DFT results

Ba2ZrPbO6 (P4/mmm, No. 123) by HSE06@PBE → calculated smallest direct gap 2.328 eV
CaSe2 (I4/mmm), +3% uniaxial strain along [001], other dimensions held by HSE06@PBE → calculated smallest direct gap 1.129 eV